Task: estimate the transition-state theory on ωB97M-V//r2SCAN+rVV10 result for tetrakis(dimethylamido)titanium adsorbed on a full inhibitor layer of acetic acid (bound by AcOH + OH* → C2H3O2* + H2O; 3.4 per nm²) on amorphous SiO2 with 4.1 OH/nm² (1.45 nm² supercell) (remark: not checked against measurements; one patch of a glass that a learned potential made; the slab has a lower form; with estimated vibrations).
Answer: Arrhenius parameter Ea of molecular desorption at 250 °C 0.71 eV, log10 of the first-order rate constant for molecular desorption in s⁻¹ at 150 °C 10.4 and log10 of the first-order rate constant for molecular desorption in s⁻¹ at 250 °C 12.0